Computed values

LAK run on trigonal SnInAg3AuNi6 in P3m1 (remark: doubtful: it includes the strain energy of another functional's geometry) finished: ΔH_mix relative to Ni6AuAg3In2 (P3m1) and Ni6AuAg3Sn2 (P3m1) = -9.116 meV per atom